DFT results

H2O* → OH* + H* on Ru(10-15) already carrying 13.3 × 10¹⁴ O adatoms/cm², 1.35 nm² cell
functional: harmonic transition-state theory on optB88-vdW//rev-vdW-DF2
remark: the same calculation in rev-vdW-DF2 missed its lab check on clean surfaces' barriers; the layer rearranges into a higher form than its reference, and a lower one may exist; the barrier may be too high, as the path starts above the reactants' lowest state; the search may have missed a lower arrangement of the layer
log10 k_fwd (s⁻¹) at 200 °C: -5.2
log10 k_fwd (s⁻¹) at 300 °C: -2.0
log10 k_fwd (s⁻¹) at 400 °C: 0.2
log10 of the reverse rate constant in s⁻¹ at 300 °C, per site at unit coverages: 6.9

reaction MoCpCl2* → MoCpCl* + Cl* on Mo(110)
functional: harmonic transition-state theory on rev-vdW-DF2
remark: this method missed its lab check on barriers; the saddle has no imaginary mode on a rigid slab; the saddle is mainly another motion than the bond's breaking
log10 k_fwd (s⁻¹) at 200 °C: 10.0
log10 k_fwd (s⁻¹) at 300 °C: 10.3
log10 k_fwd (s⁻¹) at 400 °C: 10.6
log10 of the reverse rate constant in s⁻¹ at 300 °C, per site at unit coverages: 3.5